DFT results

Task: estimate the PBEsol result for Si: silicon with 1 Ga added and 3 Si removed, structure 73d0b1.
Answer: energy from the start 0.00 eV